Calculations on gold on the silicon site in 3C-silicon carbide (3C polytype, charge +2, spin 1/2, about C3v symmetry, nucleus: Au with 4 C at 2.09 to 2.10 Å, part of the defect, 2.1 Å from the atom with the most spin) with DD-PBE0 on HSE06 geometries (remark: transition-metal guests' couplings missed their lab check; the orbital term is left out, and may be large) yield a ¹⁹⁷Au isotropic hyperfine coupling constant of -62.1 MHz and a dipolar part T of the ¹⁹⁷Au hyperfine coupling (A∥ = a_iso + 2T) of 23.1 MHz. Calculations on a pair made of sulfur on a lattice site and gold on a lattice site in silicon (charge 0, spin 1/2, about Cs symmetry, nucleus: Au with 3 Si at 2.35 to 2.38 Å and 1 S at 2.77 Å, part of the defect and with the most spin) with r2SCAN on HSE06 geometries (remark: transition-metal guests' couplings missed their lab check; the orbital term is left out, and may be large) yield a ¹⁹⁷Au isotropic hyperfine coupling constant of -46.2 MHz and a dipolar part T of the ¹⁹⁷Au hyperfine coupling (A∥ = a_iso + 2T) of 19.8 MHz.